Simulation summary

Calculations on the etch step (*O)2SiF2 + F(g) → (*O)SiF3 + *O• (F• breaking the Si-O back bond, from the Si side) on amorphous SiO2 with 4.1 F per nm² (at a site where one Si atom starts bonded to F at 1.56, F at 1.58, O at 1.60, O at 1.61 Å, 1.45 nm² cell) with r²SCAN+rVV10 (remark: this method missed its lab check on barriers; one patch of a glass that a learned potential made; one site of one small amorphous model; semilocal DFT tends to lower or remove radicals' barriers; the saddle covers only a later part of the step; the saddle covers only part of the step; the surface is metastable, as it has a lower form) yield a reverse barrier of 0.43 eV.

With r²SCAN on r²SCAN+rVV10 geometries, we obtain for a surface N atom (bonded to H and Si, and to Hf of the adsorbate; donating an H bond to N; level with the adsorbate-free surface's top heavy atom) beside the adsorbed product of the step N-H* + Hf(NMe2)4 → N-Hf(NMe2)3* + HNMe2 on (10-10) surface of β-Si3N4 with NH2 and NH coverages of 4.5 and 4.5 nm⁻² (coverage 0.76 per nm²) (remark: the product may have lower forms) a Bader charge of N (ground state) of -1.81 e and a Bader charge of N (with the core hole, counting its charge) of -1.46 e.